First-principles data

## alpha-B (R-3m), -0.75% uniaxial strain along [1-100]
DFT (PBEsol) results
strain-induced change in total energy: 0.752 meV/atom
uniaxial stress σ (positive in tension): -3.336 GPa

## Li7Mg (No. 187), under biaxial strain of +2.4% in the (0001) plane
DFT (r2SCAN) results
remark: doubtful: the k-mesh, or the interpolation on it, may be too coarse
strain-induced change in total energy: 2.615 meV/atom
avg. in-plane stress (+ = tension): 0.682 GPa

## ordered Cd0.25Zn0.75S0.75Te0.125Se0.125 (No. 6), +3% biaxial strain in (100), no Poisson relaxation
DFT (PBEsol) results
remark: doubtful
strain-induced change in total energy: 17.10 meV/atom

## AlBN2 (No. 156), uniaxial strain ∥ [0001]: -1.2%
DFT (PBE) results
strain-induced change in total energy: 2.196 meV/atom
uniaxial stress σ (positive in tension): -7.007 GPa

## cubic SrTiO3 (Pm-3m), -1% biaxial strain in the (110) plane
PET-OMat-S (machine-learned potential) results
strain-induced change in total energy: 2.739 meV/atom
avg. in-plane stress (+ = tension): -3.633 GPa

## ordered HgSe0.5Te0.5 (No. 156), uniaxial strain ∥ [11-20]: -1.2%
DFT (LDA) results
strain-induced change in total energy: 0.509 meV/atom
uniaxial stress σ (positive in tension): -0.457 GPa

## Ag3Cu3Sn2 (No. 25), under biaxial strain of -0.75% in the (001) plane
PET-OMAD-S (machine-learned potential) results
strain-induced change in total energy: 0.825 meV/atom
avg. in-plane stress (+ = tension): -1.117 GPa

## ordered Mg0.5Zn0.5O (No. 166), uniaxial strain ∥ [0001]: +1%
MACE-MPA-0 (machine-learned potential) results
strain-induced change in total energy: 0.804 meV/atom
uniaxial stress σ (positive in tension): 2.596 GPa

## SnSSe (No. 12), uniaxial strain ∥ [010]: -0.75%
PET-OMat-S+D3(BJ) (machine-learned potential) results
strain-induced change in total energy: 0.398 meV/atom
uniaxial stress σ (positive in tension): -0.710 GPa

## CuZr (Pm-3m), -1.6% uniaxial strain along [110]
EAM (force field) results
strain-induced change in total energy: 2.327 meV/atom
uniaxial stress σ (positive in tension): -2.823 GPa

## rubidium fluoride (RbF) (No. 225), +2% strain along [110], no Poisson relaxation
DFT (LDA) results
strain-induced change in total energy: 0.980 meV/atom
uniaxial stress σ (positive in tension): 1.131 GPa

## GeSiO4 (C2), -3% uniaxial strain along [001]
rigid-ion Morse (force field) results
strain-induced change in total energy: 1.739 meV/atom
uniaxial stress σ (positive in tension): -1.172 GPa

## CrTiNbN3 (No. 164), uniaxial strain ∥ [0001]: +1.2%
PET-OMat-S (machine-learned potential) results
strain-induced change in total energy: 0.777 meV/atom
uniaxial stress σ (positive in tension): 2.196 GPa

## tetragonal strontium stannate, under biaxial strain of -1.5% in the (100) plane
SevenNet-l3i5 (machine-learned potential) results
strain-induced change in total energy: 5.434 meV/atom
avg. in-plane stress (+ = tension): -4.320 GPa

## ScIn3B3 (No. 160), +4.5% biaxial strain in (0001), no Poisson relaxation
PET-OMat-S (machine-learned potential) results
strain-induced change in total energy: 36.49 meV/atom
avg. in-plane stress (+ = tension): 5.005 GPa

## anatase (titanium dioxide), under biaxial strain of -1% in the (001) plane
Buckingham (force field) results
strain-induced change in total energy: 3.035 meV/atom
avg. in-plane stress (+ = tension): -4.367 GPa

## AuAg3 (Cmmm), +2.4% shear strain between [010] and [100]
EAM (force field) results
strain-induced change in total energy: 1.520 meV/atom
shearing stress: 1.207 GPa

## ordered Ta0.125Nb0.875N (No. 42), -3% strain along [001], no Poisson relaxation
PET-MAD-S 1.6 (machine-learned potential) results
strain-induced change in total energy: 15.65 meV/atom
uniaxial stress σ (positive in tension): -15.82 GPa

## platinum diselenide (PtSe2), nanosheet, uniaxial strain εyy = -0.5%, y in-plane and ⊥ shortest lattice vector
LAK results
strain-induced change in total energy: 0.255 meV/atom
in-plane uniaxial stress (+ tensile, − compressive): -0.382 N/m

## ordered Zr0.25Ti0.75Si0.5Ge0.5 (No. 6), under biaxial strain of -0.8% in the (010) plane
MACE-MPA-0 (machine-learned potential) results
strain-induced change in total energy: 1.804 meV/atom
avg. in-plane stress (+ = tension): -2.263 GPa

## cubic MgPb2TeO6, under biaxial strain of -0.5% in the (001) plane
DFT (PBE) results
strain-induced change in total energy: 0.529 meV/atom
avg. in-plane stress (+ = tension): -1.063 GPa

## MgZn5O6 (No. 157), -2.25% biaxial strain in (0001), no Poisson relaxation
SevenNet-l3i5+D3(BJ) (machine-learned potential) results
strain-induced change in total energy: 12.23 meV/atom
avg. in-plane stress (+ = tension): -7.520 GPa

## ordered GaSb0.75As0.25 (No. 8), +2% biaxial strain in (001), no Poisson relaxation
MACE-MPA-0 (machine-learned potential) results
strain-induced change in total energy: 7.996 meV/atom
avg. in-plane stress (+ = tension): 2.166 GPa

## SnGe2O6 (No. 5), under biaxial strain of -1.2% in the (001) plane
PET-OMat-S (machine-learned potential) results
strain-induced change in total energy: 0.771 meV/atom
avg. in-plane stress (+ = tension): -0.655 GPa

## germanium tetrabromide (GeBr4) (No. 14), under biaxial strain of +4.5% in the (001) plane
DFT (LDA) results
strain-induced change in total energy: 6.445 meV/atom
avg. in-plane stress (+ = tension): 0.632 GPa

## Ru7B3 (P63mc), +2% biaxial strain in the (10-10) plane
PET-MAD-S 1.6 (machine-learned potential) results
strain-induced change in total energy: 10.94 meV/atom
avg. in-plane stress (+ = tension): 7.631 GPa

## cubic BaTiO3 (Pm-3m), -2.4% uniaxial strain along [110]
DFT (PBEsol) results
strain-induced change in total energy: 6.867 meV/atom
uniaxial stress σ (positive in tension): -7.460 GPa

## Hf3ZrO8 (P-4m2), -1.2% biaxial strain in the (001) plane
PET-OMAD-S (machine-learned potential) results
strain-induced change in total energy: 5.664 meV/atom
avg. in-plane stress (+ = tension): -7.053 GPa

## Fe4Co2PtNi (No. 12), under biaxial strain of +1% in the (001) plane
EAM (force field) results
strain-induced change in total energy: 2.105 meV/atom
avg. in-plane stress (+ = tension): 2.846 GPa

## ordered Ga0.75Al0.25N (No. 6), under biaxial strain of -2% in the (001) plane
DFT (PBEsol) results
strain-induced change in total energy: 11.32 meV/atom
avg. in-plane stress (+ = tension): -8.186 GPa

## ordered CdTe0.75Se0.25 (No. 215), +1% biaxial strain in (111), no Poisson relaxation
SevenNet-l3i5 (machine-learned potential) results
strain-induced change in total energy: 1.792 meV/atom
avg. in-plane stress (+ = tension): 0.810 GPa

## LiVO2 (No. 141), uniaxial strain ∥ [110]: -1.2%
MACE-MPA-0 (machine-learned potential) results
remark: doubtful
strain-induced change in total energy: 0.249 meV/atom
uniaxial stress σ (positive in tension): -0.656 GPa